Simulation summary

HSE06 run on MnAl (Pm-3m) (remark: without LO-TO splitting) finished: highest phonon wavenumber at q = 0 (without LO–TO splitting) = 280 cm-1
LAK run on PbRuTeO6 (P312) finished: directional harmonic mean hole mass ⟨1/m_h*⟩⁻¹ = 1.777 m₀, maximum spin magnetic moment on a single atom = 1.490 μB
GAM run on Ba2Nb2Se2OF2 (I4/mmm) finished: V/N = 20.3 Å^3/atom
HSE06+D3(BJ) run on Ga2Si4O11 (P-1) (remark: without LO-TO splitting) finished: highest phonon wavenumber at q = 0 (without LO–TO splitting) = 1126 cm-1